First-principles data

1. amorphous InGaZnO4 (cooled at 270 K/ps), Ga atom (bonded to 5 O; 2.71 Å from the defect) at interstitial H (charge +1; as a hydroxyl; nearest metals Ga at 2.5 Å, Zn at 2.5 Å, Ga at 2.7 Å, Ga at 3.4 Å and In at 3.4 Å): DFT-r2SCAN (remark: not checked against measurements; a learned potential made the glass; without the cell's charged background, about 0.2 eV higher per unit of positive charge; with the core hole its sign may differ) initial-state Ga 1s core-level binding energy shift relative to the Ga average in the defect-free film 0.13 eV, Ga 1s binding energy shift without final-state effects, relative to the same atom in the absence of the defect 0.41 eV
2. non-crystalline Ga2O3, Ga atom (neighbours O at 1.90, 1.90, 1.92 and 1.98 Å; H at 1.67 Å; nearest metal Ga at 2.74 Å; 1.67 Å from the defect) at an O vacancy holding two H (charge 0; as two H on metals; the missing O was bonded to 4 Ga; nearest metals Ga at 1.8 Å, Ga at 2.1 Å, Ga at 2.2 Å, Ga at 2.3 Å and Ga at 3.2 Å): DFT-r2SCAN (remark: not checked against measurements; a learned potential made the glass; with the core hole its sign may differ) initial-state Ga 1s core-level binding energy shift relative to the Ga average in the defect-free film -0.01 eV, Ga 1s binding energy shift without final-state effects, relative to the same atom in the absence of the defect -0.47 eV
3. amorphous In-Ga-Zn-O (In:Ga:Zn = 2:3:1), Ga atom (bonded to 5 O; to 4 O without the defect; 2.64 Å from the defect) at interstitial H (charge -1; as a hydroxyl; nearest metals Ga at 2.4 Å, In at 2.6 Å, Ga at 2.6 Å, In at 3.0 Å and Zn at 3.1 Å): DFT-r2SCAN (remark: not checked against measurements; a learned potential made the glass; metals trap two of the electrons, and in HSE06 such forms are almost never as stable as charge +1; without the cell's charged background, about 0.2 eV higher per unit of positive charge; with the core hole its sign may differ) initial-state Ga 1s core-level binding energy shift relative to the Ga average in the defect-free film -0.09 eV, Ga 1s binding energy shift without final-state effects, relative to the same atom in the absence of the defect 0.05 eV
4. amorphous In-Ga-Zn-O (In:Ga:Zn = 1:2:1), Ga atom (bonded to 4 O; 3.01 Å from the defect) at interstitial H (charge -1; as H on metal; nearest metals Ga at 1.5 Å, Ga at 2.7 Å, In at 2.8 Å, Ga at 3.0 Å and Ga at 3.0 Å): DFT-r2SCAN (remark: not checked against measurements; a learned potential made the glass; usually not the lowest form at this charge; includes a lasting rearrangement of the glass; without the cell's charged background, about 0.2 eV higher per unit of positive charge; with the core hole its sign may differ) initial-state Ga 1s core-level binding energy shift relative to the Ga average in the defect-free film 0.44 eV, Ga 1s binding energy shift without final-state effects, relative to the same atom in the absence of the defect 0.07 eV
5. amorphous In-Ga-Zn oxide (In:Ga:Zn = 1:3:2), Ga atom (bonded to 4 O; 3.42 Å from the defect) at interstitial H (charge -1; as H on metal; nearest metals In at 1.8 Å, Zn at 2.0 Å, In at 2.8 Å, Ga at 2.9 Å and Zn at 3.2 Å): DFT-r2SCAN (remark: not checked against measurements; a learned potential made the glass; usually not the lowest form at this charge; without the cell's charged background, about 0.2 eV higher per unit of positive charge; with the core hole its sign may differ) initial-state Ga 1s core-level binding energy shift relative to the Ga average in the defect-free film 0.11 eV, Ga 1s binding energy shift without final-state effects, relative to the same atom in the absence of the defect -0.07 eV
6. amorphous In-Ga-Zn-O (In:Ga:Zn = 3:1:2), Ga atom (bonded to 4 O; 3.35 Å from the defect) at an O vacancy holding one H (charge +1; as H on metal; the missing O was bonded to 4 In; nearest metals In at 2.1 Å, In at 2.3 Å, In at 2.3 Å, In at 2.5 Å and Ga at 3.5 Å): DFT-r2SCAN (remark: not checked against measurements; a learned potential made the glass; without the cell's charged background, about 0.2 eV higher per unit of positive charge; with the core hole its sign may differ) initial-state Ga 1s core-level binding energy shift relative to the Ga average in the defect-free film 0.07 eV, Ga 1s binding energy shift without final-state effects, relative to the same atom in the absence of the defect 0.05 eV